Computed values

## W_Ga+F near the a-SiO2/a-InGaZnO4 interface (model 2), within non-crystalline InGaZnO4, 2.5 Å from interface no. 1
HISS results
remark: one site in one model; includes a wider rearrangement of the stack; not checked against measurements
binding energy of F relative to a free F atom (positive if bound), charge state +2 before and after binding: 4.64 eV
detachment energy of fluorine as a free atom when the Fermi level lies at the valence band edge of amorphous InGaZnO4: 1.38 eV
binding energy with respect to atomic F (positive = exothermic binding) at EF = EV + Eg/2 of amorphous InGaZnO4: 3.16 eV
binding energy with respect to atomic F (positive = exothermic binding) at EF = EC of amorphous InGaZnO4: 5.30 eV

## N_O-F complex near the a-Al2O3/a-InGaZnO4 interface, within non-crystalline InGaZnO4, 6.5 Å from interface no. 1
HSE results
remark: one site in one model; includes a wider rearrangement of the stack; not checked against measurements
binding energy of F relative to a free F atom (positive if bound), charge state +2 before and after binding: 2.43 eV
binding energy of F relative to a free F atom (positive if bound), charge state 0 before and after binding: 3.95 eV